Calculated properties

## Si–O bond cleavage in Si(OH)$_3$-OB(OH)$_2$ (a borosilicate glass cluster model) by HF in aqueous solution, associative pathway, 3 additional explicit waters, etchant concentration 1 mol/L
r2SCAN-D4/SMD//B3LYP-D4 results
remark: this method missed its lab check
Gibbs energy barrier at 25 °C (largest rise from the reactants or any minimum reached first): 53.9 kJ/mol
log10 of the Eyring rate per bond in s⁻¹ (25 °C, 1 mol/L of etchant): 3.3

## aqueous cleavage of the Si-H bond of Si(SiH3)(CH3)(OH)-H (a cluster model of silicon with carbon) by HF, associative pathway, 3 additional explicit waters, etchant concentration 1 mol/L
DLPNO-CCSD(T)/CBS//B3LYP-D4 plus ωB97M-V/SMD solvation results
remark: this method missed its lab check
Gibbs energy barrier at 25 °C (largest rise from the reactants or any minimum reached first): 84.1 kJ/mol
log10 of the Eyring rate per bond in s⁻¹ (25 °C, 1 mol/L of etchant): -1.9

## aqueous-phase Si–N bond breaking by HF in silicon nitride modeled by the Si(NH$_2$)$_2$F-NHSiH$_3$ cluster, associative pathway, 3 additional explicit waters, etchant concentration 1 mol/L
ωB97M-V/C-PCM//B3LYP-D4 results
remark: this method missed its lab check; probably overstates the barrier, as another protonated group would leave first; another path, with a much lower barrier, may be taken instead; ωB97M-V's Si-N barriers are far below those from measured etch rates
Gibbs energy barrier at 25 °C (largest rise from the reactants or any minimum reached first): 56.8 kJ/mol
log10 of the Eyring rate per bond in s⁻¹ (25 °C, 1 mol/L of etchant): 2.8

## oxidation of the Si–Ge bond in the SiGe cluster model Si(GeH$_3$)$_2$F-GeH$_3$ by H$_2$O$_2$ in aqueous solution, 1 M etchant, +3 explicit H2O, multi-step oxidation
r2SCAN-D4/SMD//B3LYP-D4 results
remark: this method missed its lab check; ωB97M-V's barriers for Ge and SiGe are far above those from measured etch rates
Gibbs energy barrier at 25 °C (largest rise from the reactants or any minimum reached first): 54.6 kJ/mol
log10 of the Eyring rate per bond in s⁻¹ (25 °C, 1 mol/L of etchant): 3.2

## aqueous-phase Si–N bond breaking by HCl in silicon nitride modeled by the Si(NH$_2$)$_2$F-NHSiH$_3$ cluster, 3 additional explicit water molecules, 1 M preassociated etchant, alternative associative pathway, not the lowest path found
ωB97M-V/SMD//B3LYP-D4 results
remark: this method missed its lab check; ωB97M-V's Si-N barriers are far below those from measured etch rates
Gibbs energy barrier at 25 °C (largest rise from the reactants or any minimum reached first): 115.4 kJ/mol

## Si–H bond scission by OH⁻(aq) in the SiGe model cluster Si(GeH$_3$)$_3$–H, associative pathway, 3 additional explicit waters, etchant concentration 1 mol/L
LC-ωPBE-D3(BJ)/SMD//B3LYP-D4 results
remark: this method missed its lab check
Gibbs energy barrier at 25 °C (largest rise from the reactants or any minimum reached first): 87.1 kJ/mol
log10 of the Eyring rate per bond in s⁻¹ (25 °C, 1 mol/L of etchant): -2.5

## the aqueous cleavage of the Al-O bond of Al(OH)2(H2O)-OAl(OH)2(H2O) (a cluster model of Al2O3) by HO2⁻ (keeping its O-O bond), 3 further explicit waters, etchant at 1 mol/L, a path on which the metal first binds the new group
LC-ωPBE-D3(BJ)/SMD//B3LYP-D4 results
remark: this method missed its lab check; the metal has fewer neighbors than in many solids, so may react far more easily than its film; the metal may hold too few waters; ωB97M-V's barriers on metals are below measured ones; forms with a further bridge, which can be much lower, were left out
Gibbs energy barrier at 25 °C (largest rise from the reactants or any minimum reached first): 52.3 kJ/mol
log10 of the Eyring rate per bond in s⁻¹ (25 °C, 1 mol/L of etchant): 3.6

## the aqueous cleavage of the Si-O bond of Si(OH)3-OSiH3 (a cluster model of SiO2) by water (helped by HF), 3 further explicit waters, etchant at 1 mol/L, an alternative to the lowest path found, associative path
ωB97M-V/C-PCM//B3LYP-D4 results
remark: this method missed its lab check
Gibbs energy barrier at 25 °C (largest rise from the reactants or any minimum reached first): 96.5 kJ/mol